Formula, Theory, Remark, Result
"Si(110) with a SiO2 overlayer, graded model", r2SCAN with dielectric-dependent hybrid r2SCAN band edges, a learned potential made the glass; doubtful; this method missed its lab check, barrier from the valence band of Si to the conduction band of SiO2 4.18 eV
InxAl1−xN (x = 0.25) (0001) with a SiO2 overlayer, r2SCAN with HSE06 band edges, a learned potential made the glass; doubtful; this method missed its lab check, barrier from the valence band of In0.25Al0.75N to the conduction band of SiO2 6.48 eV
Si(001) with a HfO2 overlayer, r2SCAN with hybrid band edges, a learned potential made the glass; doubtful; this method failed its lab check, barrier from the valence band of Si to the conduction band of HfO2 2.23 eV